According to DFT (r2SCAN), a Si dangling bond (backed by two Si and one Ge) with B in place of the Si near the interface of SiO2 on Si0.5Ge0.5(001) strained to Si (at a depth of 0.8 Å in the Si<sub>0.5</sub>Ge<sub>0.5</sub> from interface 2) (remark: one site in one model; not checked against measurements) has a passivation reaction energy (negative if exothermic) exchanging atoms with α-rhombohedral B and Si (Fermi level at mid-gap of Si0.5Ge0.5) of 0.66 eV.
At the DFT (r2SCAN) level, a Si dangling bond (backed by three Si, a centre of the Pb family) with B in place of the Si near the interface of Si4O5N2 on Si(001) (0.9 Å into the Si from interface 1) (remark: one site in one model; not checked against measurements) shows a passivation reaction energy (negative if exothermic) exchanging atoms with α-rhombohedral B and Si (Fermi level at mid-gap of Si) of 0.48 eV.